Computed values

According to r2SCAN meta-GGA, IrRhAl2 (space group Fm-3m) has a density of states within about 0.2 eV of the Fermi level of 0.305 states/eV per atom, a mean Fermi velocity of 4.646 10⁵ m/s, a Drude plasma energy (mean over directions) of 4.736 eV and a resistivity times mean free path, ρλ (mean over directions) of 17.75 10⁻¹⁶ Ω m².
At the SCAN+rVV10 level, MoPt2-type Pt2W (-2.25% uniaxial strain along [100]) shows a density of states within about 0.2 eV of the Fermi level of 0.475 states/eV per atom, a mean Fermi velocity of 6.540 10⁵ m/s and a uniaxial stress, positive in tension of -12.26 GPa.
According to HSE06 hybrid DFT, Ga5NAs4 (space group Imm2) has a density of states within about 0.2 eV of the Fermi level of 0.007 states/eV per atom.
At the DFT (PBEsol) level, titanium(II) sulfide (space group P6_3/mmc) (-0.8% biaxial strain in the (10-10) plane) (remark: doubtful: the average over energy may be far from the value at the Fermi level itself, and can even change the other way) shows a density of states within about 0.2 eV of the Fermi level of 0.567 states/eV per atom.
At the vdW-DF3-opt2 level, RhPt4Al5 (space group P4/mmm) (on the lattice of RhNi4Al5) shows a density of states within about 0.2 eV of the Fermi level of 0.370 states/eV per atom.
According to TM, AgZn3 (space group P-6m2) (on the lattice of Au3Ag) (remark: doubtful) has a density of states within about 0.2 eV of the Fermi level of 0.343 states/eV per atom and a mean Fermi velocity of 8.990 10⁵ m/s.
At the revTPSS level, FeYSi (space group P4/nmm) shows a density of states within about 0.2 eV of the Fermi level of 0.810 states/eV per atom.
At the SOGGA level, KCsO2Cl (space group Cm) shows a density of states within about 0.2 eV of the Fermi level of 1.762 states/eV per atom.
According to TM, ordered Y3Al0.5Ga0.5N (space group Fm-3m) (+6.75% shear strain between [110] and [001]) has a density of states within about 0.2 eV of the Fermi level of 0.398 states/eV per atom, an energy relative to the unstrained cell of 19.62 meV/atom and a shear stress of 4.521 GPa.
According to DFT-LDA, PtIrSi (space group F-43m) has a density of states within about 0.2 eV of the Fermi level of 0.281 states/eV per atom, a mean Fermi velocity of 10.98 10⁵ m/s, a shear modulus (Hill average) of 101.8 GPa, a Young's modulus (Hill average) of 271.7 GPa, an elastic constant C11 of 508.7 GPa and an elastic constant C12 of 156.7 GPa.
At the DFT-LDA level, Ru3Ir (space group Cmmm) shows a density of states within about 0.2 eV of the Fermi level of 0.900 states/eV per atom and a mean Fermi velocity of 6.707 10⁵ m/s.
At the rSCAN level, beta-MnNi (+0.8% uniaxial strain along [110]) shows a density of states within about 0.2 eV of the Fermi level of 0.551 states/eV per atom, a mean Fermi velocity of 4.102 10⁵ m/s, a spin polarisation near the Fermi level of -41.95 % and a largest spin moment on one atom of 3.852 μB.